Calculated properties

Formula & Method & Workfunction [eV] \\
\hline
half-Heusler ScPtSb(110) slab & r2SCAN+rVV10 & 3.97 \\